{"formula": "In-Ga-Zn oxide (amorphous, 1:1:2 metal atomic ratio)", "case": "In atom (bonded to 5 O; 2.66 Å from the defect) at interstitial H (charge +1; as a hydroxyl; nearest metals Zn at 2.5 Å, Zn at 2.5 Å, In at 2.7 Å, In at 2.7 Å and In at 2.7 Å)", "xc": "r2SCAN", "remark": "not checked against measurements; a learned potential made the glass; includes a lasting rearrangement of the glass; without the cell's charged background, about 0.2 eV higher per unit of positive charge; with the core hole its sign may differ", "ΔEB(In 1s, initial state) with respect to the pristine-film In average [eV]": 0.04, "initial-state ΔBE(In 1s) vs. the same atom without the defect [eV]": 0.28}
{"formula": "rutile SnO2", "sg": "P42/mnm", "case": "Ga on Sn's site next to In on Sn's site, charge -1, spin 1/2, about Cs symmetry, nucleus: Sn with 6 O at 2.01 to 2.16 Å, 2.16 Å from the atom with the most spin", "xc": "r2SCAN on HSE06 geometries", "net spin within the atom's Voronoi cell [electrons]": -0.007}